compound  symmetry  case  method  result  observed
B20 MnSi  P213  +1.5% biaxial strain in the (001) plane  r2SCAN meta-GGA  net spin moment 1.02 μB per atom  unstrained MnSi (P213): saturation moment per atom = 0.2 μB (magnetization measurement)
TiNbTa4  F-43m  on the lattice of TiNbCr4  DFT (PBEsol)  DOS within ~0.2 eV of EF 0.828 states/eV per atom  -